Computed values

Sc3RuPt2 (P-3m1), (10-10) surface, 15.8 Å film
functional: HSE
calculated energy gap: 0.00 eV

YAuIn (P-62m), (10-10) surface, 6.6 Å film
functional: HSE
calculated energy gap: 0.00 eV

NaLiTe (P4/nmm), (100) surface, 13.4 Å film
functional: HSE
calculated energy gap: 2.78 eV

Al2NP (Pmc21), (110) surface, 15.1 Å film
functional: GGA-PBEsol
calculated energy gap: 1.36 eV

NbCo3Al2 (110) surface (P4/mmm, #123), 7.8 Å thick film
functional: HSE
calculated energy gap: 0.00 eV

K6AsBi (P-6m2, #187)
functional: MN12-SX
calculated energy gap: 0.54 eV

LaFeCN (100) surface (P4/nmm, #129), 5.4 Å thick film
functional: GGA-PBEsol
calculated energy gap: 0.00 eV

BaBF5 (100) surface (Pmn21, #31), 9.9 Å thick film
functional: HSE
calculated energy gap: 8.47 eV